As substituting for Si at the Σ13 (510)[001] symmetric tilt grain boundary in diamond-cubic Si (in charge state 0, with 1.51 nm² of boundary area per solute atom) was studied in DFT-r2SCAN (remark: not checked against measurements; a carrier is delocalized, so it depends on the cell's size), where its ΔE_seg for the most stable segregation site, bulk Si substitutional reference (negative = attractive) equals -0.26 eV.
Within DFT-r2SCAN, interstitial hydrogen in amorphous indium gallium zinc oxide (In:Ga:Zn = 3:1:2) (charge +1, hydroxyl O bonded to In at 2.32, 2.34 and 2.36 Å, next O at 2.37 Å from H) (remark: a learned potential made the glass; this method's wavenumbers just missed their lab check) is found to have a calculated harmonic O-H stretch frequency of 3671 cm-1, a d_O-H of 0.972 Å and a Bader net charge on hydrogen of 0.57 e.
Within LC-ωPBE-D3(BJ)/SMD//B3LYP-D4, the aqueous cleavage of the Si-Br bond of SiH3-Br by F⁻ (3 further explicit waters, etchant at 1 mol/L, associative path) (remark: this method missed its lab check; no saddle was found, so a constrained structure stands in for it) is found to have a ΔG(isolated reactants → transition state 2) for cleavage of the Si–Br bond at 25 °C of -10.2 kJ/mol.
The reaction Ru(PhEt)(Et-chd) → Ru(PhEt)* + Et-chd (Ru(PhEt)(Et-chd) = (1-ethyl-1,4-cyclohexadiene)(ethylbenzene)ruthenium) on hydroxylated (-111) surface of monoclinic ZrO2, with 4.5 bridging OH groups per nm² (lateral cell area 1.33 nm², under 10 Pa of gas) was studied in transition-state theory on ωB97M-V//r2SCAN+rVV10 (remark: r2SCAN+rVV10 missed its lab check on sticking probabilities; a lower path may exist; a structure isn't fully relaxed; with estimated vibrations), where its Arrhenius activation energy for reaction from the adsorbed state (250 °C) equals 2.02 eV, its lg(k/s⁻¹) for the reaction starting from the adsorbed state, 250 °C equals -6.6, its lg(k_rev/s⁻¹), T = 250 °C equals 0.6 and its decadic logarithm of the reaction probability per incident molecule at 250 °C equals -14.0.
Within HSE06 on r2SCAN geometries, an O atom (bonded to 4 In; 2.75 Å from the defect) at an O vacancy holding one H (charge +1; as H on metal; the missing O was bonded to 3 In and 1 Zn; nearest metals Zn at 1.9 Å, In at 2.1 Å, In at 2.2 Å, In at 2.4 Å and In at 3.6 Å) in amorphous In-Ga-Zn oxide (In:Ga:Zn = 4:1:1) (remark: such values missed their lab check; a learned potential made the glass) is found to have an oxygen-17 quadrupolar coupling C_Q of 1.77 MHz.
Within r2SCAN ΔSCF on r2SCAN+rVV10 geometries, a C atom (bonded to 3 F, and to Ru of the surface) of intact adsorbed CF3 on clean Ru(0001) (coverage = 0.99/nm2) (remark: not checked against measurements) is found to have a XPS chemical shift of C 1s vs. C bonded to 4 H in CH4(g) (adsorbate-free surface work function added) of 3.70 eV, a carbon 1s chemical shift (initial-state part, relative to carbon bonded to 4 H in CH4 vapour, after adding the work function of the surface without adsorbates) of 7.16 eV and a core-hole screening part of ΔE_B(C 1s) relative to C coordinated by 4 H in CH4(g), with the adsorbate-free work function Φ added of -3.46 eV.
An O atom (in CHCl3MoO2; bonded to C and Mo; accepting an H bond from O; one of 2 alike) of the adsorbed product of the step O-MoCl4* + HCOOH → O-MoCl3(O2CH)* + HCl (earlier: MoCl5 binds at O-H and loses Cl as HCl) on α-cristobalite SiO2(101) with 4.9 single silanols per nm² (coverage 0.61 per nm²) was studied in HSE06 ΔSCF on r2SCAN+rVV10 geometries (remark: not checked against measurements; the product may have lower forms), where its chemical shift ΔE_b of the oxygen 1s binding energy relative to oxygen bonded to carbon in HCOOH vapour equals -0.01 eV.
Within DFT-r2SCAN, H-decorated In vacancy near the interface of amorphous HfO2 on amorphous In2O3 (3.0 angstroms inside the In2O3 (amorphous) from interface 1) (remark: one site in one model; this method missed its lab check) is found to have a length of the O-H bond, charge +4 of 0.976 Å, a harmonic O-H stretch wavenumber, charge state +4 of 3553 cm-1, an O-H stretching-mode wavenumber including anharmonicity, charge state +4 of 3334 cm-1, a harmonic O–D stretching frequency, charge state +4 of 2587 cm-1 and an anharmonic ν(O-D), q = +4 of 2471 cm-1.